Calculated properties

A neutral vacancy on the P sublattice in hexagonal GaP (biaxial ε<sub>∥</sub> = -1.5% on (0001), 36 atoms/cell) was studied in DFT-PBE, where its average outward breathing displacement of the defect's nearest neighbours equals -0.136 Å and its largest displacement of a host atom equals 0.382 Å.
LiAg<sub>3</sub>Mg<sub>2</sub>C<sub>4</sub>O<sub>12</sub> [P1, no. 1] was studied in DFT-PBE (remark: doubtful: it includes the strain energy of another functional's geometry), where its enthalpy of formation equals -1.46 eV atom⁻¹.
An isolated sheet of 3R-MoSe<sub>2</sub> (5 monolayers) was studied in revTPSS (remark: doubtful), where its VBM depth below vacuum equals 4.74 eV.
N incorporated on the O sublattice in α-quartz SiO<sub>2</sub> (16.7% N doping) was studied in hybrid DFT (HSE06), where its computed largest E<sub>g</sub> near the Fermi energy equals 3.662 eV, its computed ε(lowest unoccupied) − ε(highest occupied) equals 2.792 eV, its total magnetic moment per cell equals 1 μB and its largest atomic spin magnetic moment equals 0.582 μB. Measurements on undoped SiO2 (quartz, P3121) find a band gap of 9.0 eV (approximate).
Within DFT (r2SCAN), a sheet of alpha-MgCl2 [R-3m] (1 layer) is found to have a VBM depth below vacuum of 8.63 eV.
Within DFT (LDA), Bi incorporated on the Sn sublattice in Ca<sub>2</sub>SnO<sub>4</sub> [Pbam, no. 55] (site fraction 1/4) (remark: doubtful) is found to have a total magnetic moment per cell of 0.498 μB and a largest atomic spin magnetic moment of 0.084 μB.
InAlGa2O6 [R3] was studied in MACE-MPA-0+D3(BJ) (machine-learned potential), where its bulk modulus B equals 197 GPa.
Within DFT-PBE, a neutral vacancy on the W sublattice (site 1 of 2) in ordered Mg<sub>0.5</sub>Zn<sub>0.5</sub>WO<sub>4</sub> [P2, no. 3] (24-atom supercell, referenced to the pure elements) is found to have a formation enthalpy of 17.15 eV.